amorphous phase of Hf$_2$Si$_2$O$_5$N$_2$, reaction Hf-N + HF → Hf-F + H-N of one molecule with one Hf-N bond, at one 2.12 Å bond picked for a low product, with the attacked Hf bonded to 3 N and 3 O, and the leaving N to 2 Si and 1 Hf at angles of 121° and 123° to the bond, before the molecule comes; r2SCAN+rVV10 (remark: a learned potential made the glass); partial charge of the attacked hafnium from Bader analysis: 2.49 e; Bader effective charge of the departing N atom: -2.18 e